Computed values

When copper aluminum ditelluride (CuAlTe2) (space group Pm) is calculated with PET-MAD-S 1.6+D3(BJ) (machine-learned potential) (remark: without LO-TO splitting), the highest zone-center phonon is 360 cm⁻¹.